Computed values

[ωB97X-D3(BJ)] gas-phase protolysis Rh(EtCp)(chd) + CH3OH → Rh(CH3O)(chd) + EtCpH, EtCpH: 1-ethylcyclopentadiene, chd: 1,3-cyclohexadiene: interatomic distance R(Rh-O) of the newly created bond in the first product = 1.89 Å, BO_Mayer(Rh–O) of the new bond in product 1 = 0.70, first product's Hirshfeld charge on rhodium = 0.37 e, r(H–C) for the bond formed in the second product = 1.11 Å, Mayer bond index for the H-C bond formed in the second product = 0.92
[PBEsol on rescaled r2SCAN geometries] Mo3Si (trimolybdenum silicide) [No. 223], Ar at a vacancy trap on the Mo sublattice, Ar next to 10 Mo and 4 Si (remark: not checked against measurements; the small cell strains the interstitial, raising its energy): E_b of interstitial Ar to the vacancy (no ZPE, E_b > 0 for attraction) = 6.89 eV, E_b(Ar–vacancy) for interstitial Ar (positive = bound, incl. r²SCAN ZPE) = 6.91 eV
[RPBE ΔSCF on r2SCAN+rVV10 geometries] bare (111)-oriented aluminum surface, F atom (bonded to 2 Al of the surface; one of 2 alike) of the adsorbed product of the step WF5* → WF4* + F* (earlier: WF6 dissociates at its bond to F), coverage 0.91 per nm² (remark: its lab check passed, but had no case like this; not fully relaxed in its magnetic state; may be in another magnetic state; the product may have lower forms): F 1s core-level binding energy relative to E_F (calibrated against one experimental peak) = 685.81 eV
[transition-state theory on HSE06-D3(BJ)//r2SCAN+rVV10] α-cristobalite SiO2(101) with 4.9 single silanols per nm², reaction O-W(NtBu)2(NMe2)* → O-WH(NtBu)2* + MeN=CH2 (β-hydride elimination; following O-H* + W(NtBu)2(NMe2)2 → O-W(NtBu)2(NMe2)* + HNMe2; the grafted W is bonded to one O of the surface), 1.63 nm² cell (remark: not checked against measurements): log10 of the barrier-crossing rate constant (k in s⁻¹) at 100 °C = -19.4, log10 of the barrier-crossing rate constant (k in s⁻¹) at 200 °C = -12.7, log10 of the barrier-crossing rate constant (k in s⁻¹) at 300 °C = -8.3, log10 of the barrier-crossing rate constant (k in s⁻¹) at 400 °C = -5.2
[HISS] rutile GeO2 [P42/mnm], Fe on Ge's site, net spin 2 μB at charge 0 and 3 μB at charge -1, in a metastable form at charge -1 (remark: a lower electronic state was found; such values missed their lab check): 0 K emission peak width (FWHM) for capture of a CBM electron by the 0 charge state = 0.73 eV
[BEEF-vdW on rescaled rev-vdW-DF2 geometries] H out-diffusion at Al-terminated NiAl(100), the most weakly bound atom of an adsorbed layer of 10.6 H atoms/nm² (7 per cell), with the others left on the surface, from its most stable site 2.15 to 4.3 Å deep to that up to 2.15 Å deep (remark: not checked against measurements): overall energy barrier without zero-point correction = 0.49 eV
[HSE] monoclinic gallium sesquioxide, v_O–Al_Ga pair, on the O site with 3 Ga neighbours at a mean 1.91 Å and the Ga site with 6 O neighbours at a mean 2.00 Å, net spin 0 μB at charge +2 and 1 μB at charge +1, in a metastable form at charge +2 (remark: one charge is never the lowest (negative U); the pair isn't bound at some charges; one vibration describes it poorly; the host also self-traps holes; such values missed their lab check): PL FWHM (0 K, hole capture, initial charge +1) = 0.49 eV
[RPBE//rev-vdW-DF2] the reaction CH3CH(CH3)OH* → CH3CH(CH2)OH* + H* on Ru(0001) precovered with 4.9 C2H5 per nm², 1.02 nm² cell (remark: the layer has a lower arrangement that the search missed; the search may have missed a lower arrangement of the layer; any barrier to entering the layer is left out): E_TS relative to the gas-phase reactant = 1.99 eV
[HSE06 on r2SCAN geometries] SiC (carborundum) [No. 186], F on the C sublattice at the Si-terminated core of the Frank partial dislocation of vacancy character, 4H polytype, Burgers vector 1/4[0001], line along ⟨11-20⟩, fault plane (0001), lowest core structure found, one defect per 12.3 Å of line (remark: not checked against measurements): stable q (core site, E_F − E_V = E_g/2) = 0.00 e, most stable charge state in the bulk with the Fermi level at mid-gap = 1 e, charge transition level ε(+1/0) at the dislocation core, relative to the bulk VBM = 1.55 eV, charge transition level ε(0/-1) at the dislocation core, relative to the bulk VBM = 2.11 eV, bulk defect level (+3/+1) above E_v = 1.12 eV, bulk defect level (+1/0) above E_v = 2.88 eV
[r2SCAN on r2SCAN+rVV10 geometries] a free-standing (100) film of 6 cation layers cut from polar orthorhombic (Pca21) ZrO2, polar axis c, 1×2 cell, bare, doped with 2 Lu for Zr and 1 O vacancy per 51 Å² cell, dopants in the outermost cation layer (remark: not checked against measurements; the doped film is only metastable): E_sol(Lu), bixbyite Lu2O3 consumed, monoclinic ZrO2 released = 0.337 eV per Lu, ΔE_vac(doped) − ΔE_vac(undoped) with ΔE_vac taken as dopant-side face minus far face = -0.55 eV
[CCSD(T) with measured sublimation enthalpies and rev-vdW-DF2's formation energy of the solid] reaction NbCp(CO)4(g) + 4 SiH3Cl(g) → NbSi2(s) + 2 SiH2Cl2(g) + 5/3 CH3CCH(g) + 4 CO(g) + 19/6 H2(g): heat of reaction at 298 K (ΔH) = 1.85 eV
[LAK ΔSCF on r2SCAN geometries] m-ZrO2(010) with TiN(001) top and bottom electrodes and 5.5 additional O atoms per nm², added O atom (bonded to 5 Ti at 2.07 to 2.31 Å; in the electrode's outer plane) at O on N's site (in the electrode's outer plane) in a stack (remark: atoms' shifts narrowly missed their lab check; one small model of the interface; the shift's zero is unsure by a few tenths of an eV): ΔE_B(O 1s) with respect to the mean E_B 3 to 5.5 Å from the metal in monoclinic ZrO2(010) without the defect = 0.07 eV
[r²SCAN] baddeleyite (zirconium(IV) oxide), point defect Ag_Zr, net spin 1 μB at charge 0 and 0 μB at charge -1 (remark: one charge is never the lowest (negative U); the same atoms are lower as another defect; from an extrapolated curve; such barriers missed their lab check, and real ones can be far lower): classical electron trapping barrier from configuration-coordinate potential energy curves, defect charge 0 before capture = 1.68 eV, nonradiative electron capture barrier in the Marcus approximation, charge state 0 before capture = 1.58 eV
[HSE] β-trisilicon tetranitride, v_N–Ti_Si pair, on the N site with 3 Si neighbours at a mean 1.73 Å, net spin 0 μB at charge +1 and 1 μB at charge 0 (remark: such energies were too low in their lab check): photon energy of vertical emission on electron capture at charge +1, if radiative = 3.11 eV, vertical optical transition energy for electron ionization at q = 0 = 4.69 eV, vertical optical emission energy, defect to valence band, charge 0 before capture = 1.08 eV, vertical valence-band-to-defect transition energy, initial charge +1 = 2.65 eV
[r²SCAN] near-interface Ga_As in the pseudomorphic In0.5Ga0.5As/InP(001) heterostructure, 6.7 Å into the In0.5Ga0.5As from interface 1, at a site bonded to 2 Ga + 2 In (remark: one site in one model; shallow levels aren't counted): defect charge q stable over the whole In0.5Ga0.5As bandgap = 0.00 e
[HSE06 ΔSCF on r2SCAN geometries] 2H-moly disulfide, Se_S–F_S pair, 2H polytype, at the measured lattice, charge +1, atom: Se with 3 Mo at 2.51 to 2.53 Å, 6 S at 3.15 to 3.24 Å and 1 F at 3.18 Å, part of the defect (remark: such values missed their lab check, which had only other elements): Se 3d BE shift referenced to the selenium-on-sulfur defect with charge 0 = 0.42 eV
[PBEsol (partly with r2SCAN force constants) + T-matrix and Boltzmann transport] monoclinic hafnium(IV) oxide [No. 14], point defect N_O, threefold O site, charge +4, 1 unpaired electron, N relaxed off the site, like an interstitial beside a vacancy, no free-carrier scattering, 1e20 defects/cm³, averaged over directions (remark: the same calculation in r2SCAN missed its lab check on dopants that give free carriers; leaves out scattering by the defect's spin or reorientation; the host's anharmonic force constants fit less well than usual): κ_L (300 K, defect mass perturbation only) = 13.1 W/mK
[LAK on r2SCAN geometries] a-In-Ga-O (cation ratio In:Ga = 1:1), O atom (bonded to 2 In and 2 Ga; 3.00 Å from the defect) at interstitial H (charge -1; as a hydroxyl; nearest metals In at 2.4 Å, Ga at 2.6 Å, In at 2.8 Å, Ga at 3.1 Å and Ga at 3.3 Å) (remark: such values missed their lab check; a learned potential made the glass; metals trap two of the electrons, and in HSE06 such forms are almost never as stable as charge +1): ¹⁷O quadrupolar coupling constant C_Q = -2.47 MHz
[r²SCAN] NbN (niobium(III) nitride) [No. 225], in hydrostatic tension (remark: in r2SCAN the structure is unstable, or nearly so, even before it's strained): triaxial modulus 3B (three times the bulk modulus) = 969 GPa
[DD-PBE0 on HSE06 geometries] ordered Hf0.5Zr0.5O2 [No. 7], W_Hf–Ga_Hf pair, polar orthorhombic phase, Hf and Zr in alternate (001) planes, charge 0, spin 1/2, about C1 symmetry, nucleus: Zr with 7 O at 2.02 to 2.32 Å, 3.46 Å from the atom with the most spin (remark: hardly checked against measurements for such a metal; the isotropic part is numerically unsure by about 3 MHz; the isotropic part lacks core polarization): isotropic ⁹¹Zr HFCC = -10.8 MHz
[r²SCAN] a-In-Zn-O (cation ratio In:Zn = 1:5), O atom (bonded to 1 In and 3 Zn; 3.01 Å from the defect) at an O vacancy holding one H (charge +1; as H on metal; the missing O was bonded to 1 In and 3 Zn; nearest metals In at 2.0 Å, Zn at 2.1 Å, Zn at 2.3 Å, Zn at 3.1 Å and Zn at 3.2 Å) (remark: not checked against measurements; a learned potential made the glass; without the cell's charged background, about 0.2 eV higher per unit of positive charge; with the core hole its sign may differ): O 1s BE shift (initial state only) vs. mean O BE of the defect-free film = 0.11 eV, O 1s BE shift (initial state only, same atom, defective minus pristine) = 0.03 eV
[LAK on r2SCAN geometries] a-Ga-Zn-O (cation ratio Ga:Zn = 1:1), Zn atom (bonded to 4 O at 1.93 to 2.03 Å) (the lower in coupling of 2 such), defect-free, quenched sample 4 (remark: such values missed their lab check; a learned potential made the glass; the sign means little, as η is near 1): ⁶⁷Zn NQCC (C_Q) = 15.7 MHz
[harmonic transition-state theory on r2SCAN+rVV10//rev-vdW-DF2] reaction SiBr2I2* → SiBr2I* + I* on Si-terminated ZrSi2(021) (axes c < a < b) (remark: the same calculation in rev-vdW-DF2 missed its lab check on barriers): base-10 logarithm of the forward reaction rate constant in s⁻¹ at 200 °C = 12.0, base-10 logarithm of the forward reaction rate constant in s⁻¹ at 300 °C = 12.0, base-10 logarithm of the forward reaction rate constant in s⁻¹ at 400 °C = 12.1, log10 of the reverse reaction rate per site in s⁻¹ at unit coverages and 300 °C = -5.8, base-10 logarithm of the reactive sticking coefficient at 300 °C = 0.0
[CCSD(T)//ωB97X-D3(BJ)] the gas-phase protolysis Hf(NH2)3Cl + NH3 → Hf(NH2)4 + HCl (remark: the same calculation in ωB97M-V missed its lab check on transition metals' reaction enthalpies): enthalpy of reaction at 298 K = 107.0 kJ mol⁻¹